Simulation summary

1. Na3CePu3S8 in R-3m, rhombohedral: r2SCAN+rVV10 electron density of states mass 19 m_e, effective density of conduction states at 300 K 2e+21 per cm³, distance to the next conduction band of its spin 0.04 eV, distance to the conduction bottom of the other spin 0.27 eV, hole mass 12 m_e, hole density of states mass 11 m_e
2. Sc4GeTe4 in C2/m, monoclinic: r2SCAN+rVV10 nearest neighbours (Sc–Ge) 2.75 Å, nearest neighbours (Sc–Te) 2.88 Å